Computed values

Crystal; Theory; Remark; Result
Al0.8125Ga0.1875As0.625P0.375/Ge on Ge(110); HSE06 + SOC; this method failed a lab check: barrier for electrons; band offset CBM(Ge) − CBM(Al0.8125Ga0.1875As0.625P0.375) -0.017 eV
Si0.28125Ge0.71875/Si0.8125Ge0.1875, pseudomorphic on Si0.75Ge0.25(001); HSE06 + SOC; -; "band offset CBM(Si0.8125Ge0.1875) − CBM(Si0.28125Ge0.71875) -0.272 eV; band offset VBM(Si0.28125Ge0.71875) − VBM(Si0.8125Ge0.1875) 0.528 eV; calculated band gap E_g of Si0.28125Ge0.71875 0.750 eV; calculated band gap E_g of Si0.8125Ge0.1875 1.007 eV"
In0.375Ga0.625P/In0.625Al0.375P, pseudomorphic on In0.4375Al0.5625P(001); HSE06 + SOC; -; "band offset CBM(In0.625Al0.375P) − CBM(In0.375Ga0.625P) 0.053 eV; band offset VBM(In0.375Ga0.625P) − VBM(In0.625Al0.375P) 0.168 eV; calculated band gap E_g of In0.375Ga0.625P 1.959 eV; calculated band gap E_g of In0.625Al0.375P 2.180 eV"
Ca0.5Pb0.5ZrO3/Sr0.5Ca0.5SnO3, pseudomorphic on Sr0.5Ca0.5SnO3(001); a dielectric-dependent hybrid + SOC; this method failed a lab check: barrier for electrons; band offset CBM(Sr0.5Ca0.5SnO3) − CBM(Ca0.5Pb0.5ZrO3) -1.452 eV